First-principles data

r²SCAN with semicore states gives an In atom (bonded to 5 O at 2.05 to 2.20 Å) in amorphous mixed oxide of indium, gallium and zinc in the atomic proportions 1:2:1 (defect-free, melt-quenched sample 6) (remark: such values missed their lab check, which had only other elements; a learned potential made the glass) a C_Q (e²qQ/h) of ¹¹⁵In of 374 MHz.

LAK on r²SCAN geometries predicts that an In atom (bonded to 4 O; 3.51 Å from the defect) at an O vacancy (charge 0; the missing O was bonded to 1 In and 2 Ga; nearest metals Ga at 1.5 Å, Ga at 1.7 Å, In at 2.3 Å, In at 3.5 Å and In at 3.6 Å) in amorphous ternary oxide containing indium and gallium in a mole ratio of 1 to 1 (remark: such values missed their lab check, which had only other elements; a learned potential made the glass) has a C_Q (e²qQ/h) of ¹¹⁵In of 315 MHz.